compound & symmetry & case & method & remark & surface energy [J/m2] \\
\hline
Y3Ir & #62 & (100) facet, 7.2 Å film & DFT-LDA & doubtful: it includes the strain energy of another functional's geometry & 1.5 \\
Ba2PtCu & #160 & (11-20) facet, 8.9 Å film & DFT (PBEsol) & - & 0.6 \\
RhCo2Ni & #156 & (11-20) facet, 6.4 Å film & SevenNet-0 (machine-learned potential) & - & 2.1 \\
ScAuZnAl & #216 & (110) facet, 11.4 Å film & r2SCAN meta-GGA & - & 1.1 \\
Pb4SnSe5 & #12 & (100) facet, 12.4 Å film & r2SCAN meta-GGA & - & 0.4 \\
CuGe2As3 & #44 & (010) facet, 11.8 Å film & HSE06 hybrid DFT & doubtful: it includes the strain energy of another functional's geometry & 0.7 \\
CoNi2Al4 & #166 & (0001) facet, 6.5 Å film & SCAN+rVV10 & doubtful: it includes the strain energy of another functional's geometry & 2.0 \\
Pt2CuIn4 & R-3m & (10-11) surface, 11.0 Å film & PET-OMAD-S (machine-learned potential) & - & 0.8 \\